First-principles data

## SbScSe [I4/mmm]
DFT-LDA results
density of states N(E) averaged over approximately EF ± 0.2 eV: 0.081 states/eV per atom

## AlFeHfMo [P4mm]
r²SCAN results
density of states N(E) averaged over approximately EF ± 0.2 eV: 0.771 states/eV per atom
⟨vF⟩: 2.753 10⁵ m/s
spin polarization around the Fermi energy: 4.98 %
highest spin magnetic moment among all atomic sites: 2.025 μB

## A15 Nb3Si [Pm-3n]
r²SCAN results
density of states N(E) averaged over approximately EF ± 0.2 eV: 1.252 states/eV per atom

## Ag₂Al₃Sr [P6/mmm]
GGA-PBEsol results
density of states N(E) averaged over approximately EF ± 0.2 eV: 0.298 states/eV per atom
Voigt–Reuss–Hill shear modulus: 49.45 GPa
E_VRH: 122.1 GPa
elastic modulus C11: 131.0 GPa
elastic modulus C12: 39.98 GPa
elastic modulus C13: 47.53 GPa

## NiRu₂Y₃ [P4/mmm], ε_biax = +2% in the (110) plane
DFT-LDA results
density of states N(E) averaged over approximately EF ± 0.2 eV: 0.436 states/eV per atom
energy difference ΔE with respect to the unstrained lattice: 7.887 meV atom⁻¹
avg. in-plane stress (+ = tension): 3.351 GPa

## CMo₂Rh [P6₃/mmc]
r²SCAN results
density of states N(E) averaged over approximately EF ± 0.2 eV: 0.707 states/eV per atom

## W8NbMo [P-1], -4.5% biaxial strain in the (001) plane, other dimensions held
r2SCAN+SOC results
remark: doubtful
density of states N(E) averaged over approximately EF ± 0.2 eV: 0.401 states/eV per atom

## Hf4SbC2As [P-6m2]
DFT-LDA results
density of states N(E) averaged over approximately EF ± 0.2 eV: 0.441 states/eV per atom